| formula | symmetry | functional | work function [eV] |
|---|---|---|---|
| (130)-oriented orthorhombic Ba₃Bi₂O surface | Cmcm, no. 63 | r2SCAN+rVV10 | 3.42 |
| (100)-oriented orthorhombic Al₃Si₂ surface | Pmma, no. 51 | PBEsol | 4.41 |
| (112̄0)-oriented trigonal copper ditelluride surface | P3̄m1, no. 164 | r2SCAN+rVV10 | 4.82 |
| (101̄5)-oriented hexagonal MoTc₂C₂ surface | P6₃/mmc, no. 194 | r²SCAN | 4.45 |